Computed values

With MACE-MPA-0 (machine-learned potential), we obtain for triclinic HfNbSeSTe2 [P1] (remark: doubtful: it includes the strain energy of another functional's geometry) a mixing enthalpy with respect to Cm HfNbSe2Te2 and Cm HfNbS2Te2 of 0.393 meV atom⁻¹.